[rev-vdW-DF2//r2SCAN+rVV10] amorphous HfO2 surface with an OH density of 6.7 nm⁻², reaction O-H* + InMe3 → O-InMe2* + CH4 (InMe3 = trimethylindium) at a full inhibitor layer of butanethiol (bound by BuSH + OH* → C4H9S* + H2O; 3.3 per nm²), 1.19 nm² periodic slab model (remark: not checked against measurements; one patch of a glass that a learned potential made): transition-state energy (relative to the separated reactants) = -0.14 eV, activation barrier (from the adsorbed state) = 0.64 eV, shift of the transition-state energy by the inhibitor (inhibited less uninhibited surface, each at its best site) = 0.42 eV, reaction energy (from the separated reactants to the adsorbed products) = -1.99 eV, reaction energy (from the separated reactants to the separated products) = -1.86 eV